According to MACE-MPA-0 (machine-learned potential), Al on the In site in ScIn2Hf4N7 (C2/m) (1 out of 4) has a substitutional energy of -2.58 eV.